Task: estimate the optB88-vdW//rev-vdW-DF2 result for Ir(hfac)(CO)2 adsorbed on Ir(111) precovered with 4.3 C2H5 per nm² (1.61 nm² cell, hfac: hexafluoroacetylacetonate) (remark: the same calculation in rev-vdW-DF2 missed its lab check on clean surfaces).
Answer: adsorption energy (negative if bound) -1.85 eV and change in adsorption energy from the clean surface (positive if weaker) 1.00 eV

Task: estimate the r²SCAN+rVV10//rev-vdW-DF2 result for cyclo-CH₂CH₂CH₂CH₂CH₂ adsorbed on the Al/Ru-terminated RuAl(110) surface (remark: the same calculation in rev-vdW-DF2 missed its lab check; the slab's lower magnetic state isn't used).
Answer: adsorption energy (negative if bound) -0.82 eV and formation energy (against CH4(g) and H2(g)) 3.11 eV

Q: What does r²SCAN+rVV10//rev-vdW-DF2 give for BF₃ on the (100) surface of rhodium (remark: the same calculation in rev-vdW-DF2 missed its lab check)?
A: The adsorption energy (negative if bound) is -0.32 eV and the formation energy (against HF(g), BH3(g) and H2(g)) is -4.62 eV.

Task: estimate the RPBE//rev-vdW-DF2 result for Mo((CH3)3CN)2Cl2 adsorbed on Mo(110) precovered with 11.4 H per nm² (1.75 nm² cell) (remark: the same calculation in rev-vdW-DF2 missed its lab check on clean surfaces).
Answer: adsorption energy (negative if bound) -0.88 eV

Task: estimate the rev-vdW-DF2 result for the SiH₄ adsorbate on a tetragonal MoSi₂(112) slab with Si termination and a pre-existing I adlayer of 6.5 atoms nm⁻² (1.24 nm² cell) (remark: this method missed its lab check on clean surfaces; the surface itself rearranges; the layer has a lower arrangement that the search missed).
Answer: adsorption energy (negative if bound) -0.29 eV and change in adsorption energy from the clean surface (positive if weaker) -0.06 eV

Task: estimate the RPBE//rev-vdW-DF2 result for AlHCl₂ adsorbate on NiAl(100), Al-terminated (remark: the same calculation in rev-vdW-DF2 missed its lab check).
Answer: adsorption energy (negative if bound) -1.78 eV and formation energy (against Al(s), HCl(g) and H2(g)) -3.40 eV

Task: estimate the optB88-vdW//rev-vdW-DF2 result for Ni(EtCp)2 adsorbed on Ni/Si-terminated NiSi(111) precovered with 1.3 (EtCp) per nm² (1.54 nm² cell) (remark: the same calculation in rev-vdW-DF2 missed its lab check on clean surfaces).
Answer: adsorption energy (negative if bound) -2.28 eV and change in adsorption energy from the clean surface (positive if weaker) -0.07 eV